Calculated properties

formula, symmetry, theory, result
PtCoV6, "Pm-3, no. 200", r²SCAN, stiffness matrix element C11 424 GPa; stiffness matrix element C12 122 GPa; stiffness matrix element C44 94.6 GPa
Ca2Ir3PtGa4, P-4m2, r²SCAN, stiffness matrix element C11 174 GPa; stiffness matrix element C12 88.4 GPa; stiffness matrix element C13 121 GPa; stiffness matrix element C33 188 GPa; stiffness matrix element C44 34.9 GPa; stiffness matrix element C66 42.9 GPa
Fe2RbS3, "Cmcm, no. 63", r²SCAN, stiffness matrix element C11 32.6 GPa; stiffness matrix element C12 11.1 GPa; stiffness matrix element C13 12.0 GPa; stiffness matrix element C22 20.9 GPa; stiffness matrix element C23 7.2 GPa; stiffness matrix element C33 77.5 GPa
Zn5Sr6, "Immm, no. 71", r²SCAN, stiffness matrix element C11 47.9 GPa; stiffness matrix element C12 12.2 GPa; stiffness matrix element C13 13.1 GPa; stiffness matrix element C22 48.1 GPa; stiffness matrix element C23 12.1 GPa; stiffness matrix element C33 47.0 GPa
AlNiU, "P-62m, no. 189", r²SCAN, stiffness matrix element C11 160 GPa; stiffness matrix element C12 64.3 GPa; stiffness matrix element C13 94.4 GPa; stiffness matrix element C33 205 GPa; stiffness matrix element C44 63.4 GPa
YFe2CP, Cmcm, r²SCAN, stiffness matrix element C44 80.2 GPa; stiffness matrix element C55 118 GPa; stiffness matrix element C66 88.1 GPa
zinc citrate dihydrate, "P-1, no. 2", r²SCAN+rVV10, stiffness matrix element C45 -1.7 GPa; stiffness matrix element C46 6.2 GPa; stiffness matrix element C56 4.8 GPa
La3BiTe2, Immm, r²SCAN+rVV10, stiffness matrix element C11 96.3 GPa; stiffness matrix element C12 13.5 GPa; stiffness matrix element C13 64.6 GPa; stiffness matrix element C22 148 GPa; stiffness matrix element C23 13.1 GPa; stiffness matrix element C33 94.9 GPa
ScNi2In2, P-3m1, r²SCAN, stiffness matrix element C11 173 GPa; stiffness matrix element C12 72.4 GPa; stiffness matrix element C13 62.3 GPa; stiffness matrix element C33 237 GPa; stiffness matrix element C44 50.7 GPa; stiffness matrix element C14 8.4 GPa
CdCoHo4, "F-43m, no. 216", r²SCAN, stiffness matrix element C11 96.5 GPa; stiffness matrix element C12 45.4 GPa; stiffness matrix element C44 27.9 GPa
ZnAgCa3, "P21/m, no. 11", r²SCAN, stiffness matrix element C46 1.4 GPa
Cr3KO8, "C2/m, no. 12", r²SCAN+U, stiffness matrix element C11 54.7 GPa; stiffness matrix element C12 27.4 GPa; stiffness matrix element C13 9.2 GPa; stiffness matrix element C22 140 GPa; stiffness matrix element C23 28.0 GPa; stiffness matrix element C33 47.3 GPa